Simulation summary

When SrCu2O3 (Cmmm) is calculated with BEEF-vdW, the density of states within about 0.2 eV of the Fermi level is 0.344 states/eV per atom.
When Hf5Se4 (I4/m, no. 87) is calculated with TM, the volume is 20.6 Å³ per atom.
When BaGa (P-1, no. 2) is calculated with LDA, the density of states within about 0.2 eV of the Fermi level is 0.671 states/eV per atom.
When AsB2P (I-42d, no. 122) (+0.8% strain applied along the [001] axis) is calculated with DD-RSH-CAM, the computed band gap is 1.87 eV.
We ran HSE06 on MgO4Ti2 (Cmcm, no. 63) and found that its density of states within about 0.4 eV of the Fermi level is 0.268 states/eV per atom.
When AlCoRuV (P4mm, no. 99) is calculated with AM05, the density of states within about 0.2 eV of the Fermi level is 0.894 states/eV per atom, the mean Fermi velocity is 1.695 10⁵ m/s, the spin polarisation near the Fermi level is 34.42 % and the largest spin moment on one atom is 0.593 μB.
When Al3As6Ga4Sb (R3m, no. 160) (+0.75% shear, axes [11-20] and [0001]) is calculated with HSE06, the computed band gap is 0.75 eV.
We ran PBEsol on Mn2Pd4InSn (R-3m) (spins ferromagnetic) and found that its density of states within about 0.4 eV of the Fermi level is 0.486 states/eV per atom, its spin polarisation near the Fermi level is -22.41 % and its largest spin moment on one atom is 3.855 μB.
When CuIn2Ni2 (P-3m1, no. 164) (ε_biax = +3% in the (0001) plane, all other strains zero) is calculated with MACE-MPA-0 (machine-learned potential), the energy relative to the unstrained cell is 17.94 meV/atom and the mean in-plane stress, positive in tension is 5.407 GPa.
We ran PBEsol on Cd3Mg2Se3Te2 (R3m, no. 160) (biaxially strained by -1.5% in the (10-10) plane) (remark: doubtful: the gap is so narrow that the bands may be inverted) and found that its electron effective mass is 0.08 electron masses.
We ran r2SCAN on NbO6TaV (P42nm, no. 102) (non-spin-polarized) and found that its lattice constant a is 4.810 Å, its lattice constant c is 8.694 Å, its density is 6.949 g/cm³ and its mean distance to the nearest neighbour is 1.964 Å.
We ran HSE06 on Cd5Se7Zn2 (R3m, no. 160) and found that its formation energy is -0.77 eV per atom.
When N2O (Pnma, no. 62) (at a pressure of 8 GPa) is calculated with r²SCAN+D3(BJ) (remark: doubtful), the hole mass (harmonic mean over directions) is 2.591 m_e.
When Ag3Pt5 (Amm2, no. 38) (biaxially strained by -0.5% in the (001) plane) is calculated with EAM (force field), the volume is 15.2 Å³ per atom.
We ran r2SCAN on C2Ge2Si3 (R3m, no. 160) (at a pressure of 4.5 GPa) and found that its density of states within about 0.4 eV of the Fermi level is 0.136 states/eV per atom.
When LiBr (Pm-3m) is calculated with PET-OMAD-S (machine-learned potential), the energy relative to the wurtzite structure is 253.4 meV/atom.
We ran WC on As2BSc4 (I4/mmm, no. 139) and found that its density of states within about 0.2 eV of the Fermi level is 0.624 states/eV per atom.
When CrGe6NbTa4 (P2/m, no. 10) is calculated with r2SCAN, the mean distance from the Ge site to its 6 nearest neighbours is 2.610 Å.
We ran PBEsol+DMFT on NiO2Sr (P4/mmm, no. 123) and found that its largest lasting moment of a d shell in the paramagnet is 1.772 μB and its largest instantaneous moment of a d shell is 1.841 μB.
When As2Mg2MnO8 (P-1, no. 2) is calculated with AM05, the largest spin moment on one atom is 4.566 μB.
When Na2MgCdF6 (R3) is calculated with PBEsol, the volume is 13.2 Å³ per atom.
When AlGeO5Y (Pbam, no. 55) (biaxially strained by +1.5% in the (010) plane) is calculated with MS2, the computed smallest direct gap is 4.356 eV.
We ran PET-OMat-S (machine-learned potential) on Al2FeNi5 (I4/mmm, no. 139) and found that its elastic constant C44 is 117.8 GPa, its Poisson's ratio (Hill average) is 0.303, its longitudinal speed of sound in a polycrystal is 6.024 km/s, its transverse speed of sound in a polycrystal is 3.204 km/s and its elastic Debye temperature is 472.9 K.
When Ag10Mn (C2/m, no. 12) is calculated with r2SCAN (remark: doubtful: it includes the strain energy of another functional's geometry), the formation energy is 0.02 eV per atom.